Compound & System & Functional & Remark & Result \\
\hline
monoclinic ZrO$_2$ & (Ge$_\text{Zr}$–Ge$_\text{Zr}$) defect complex, charge -2, atom: Ge with 3 O at 1.93 to 2.03 Å, part of the defect & r²SCAN & - & net Bader charge on Ge in the ground state 1.41 e \\
MoOCl$_3$ + HCOOH → MoO(HCOO)Cl$_2$ + HCl (gas-phase protonolysis) & - & PBE0-D3(BJ)//ωB97X-D3(BJ) & the same calculation in ωB97M-V missed its lab check on transition metals' reaction enthalpies & enthalpy of reaction at 298 K -15.2 kJ mol⁻¹ \\